Computed values

At the DFT (r2SCAN) level, Rh2PtCu in R3m shows a Fermi-level DOS projected onto Rh 4d orbitals (per eV per Rh atom) of 1.72, a Fermi-level DOS projected onto Pt 5d orbitals (per eV per Pt atom) of 0.91 and a Fermi-level DOS projected onto Cu 3d orbitals (per eV per Cu atom) of 0.35.